Computed values

formula  symmetry  method  remark  result
Al2STe2  Imm2  LMBJ  doubtful  hole mass (harmonic mean over directions) 0.792 m_e
Ge4SSe2Te  R3m, no. 160  r2SCAN meta-GGA  -  hole mass (harmonic mean over directions) 0.433 m_e
As2BIn4PSb2  Cm, no. 8  HSE06 hybrid DFT  -  hole mass (harmonic mean over directions) 0.078 m_e; energy of mixing from In4BAs3Sb2 and In4BP3Sb2 in the Cm structure 4.365 meV/atom
Mg2Si2PSb2As  C2  HSE06 hybrid DFT  -  hole mass (harmonic mean over directions) 0.242 m_e; energy of mixing from Mg2Si2PAs3 and Mg2Si2PSb3 in the C2 structure 24.36 meV/atom
C7Ge3Si4  R3m, no. 160  r2SCAN+rVV10+SOC  -  hole mass (harmonic mean over directions) 0.556 m_e
Ca2PdSe  R-3m, no. 166  LMBJ  doubtful  hole mass (harmonic mean over directions) 1.468 m_e
Pt4SiSn3Ti4  Amm2, no. 38  rev-vdW-DF2  -  hole mass (harmonic mean over directions) 0.846 m_e
AlCsSe2  Ama2, no. 40  r2SCAN meta-GGA  doubtful  hole mass (harmonic mean over directions) 2.297 m_e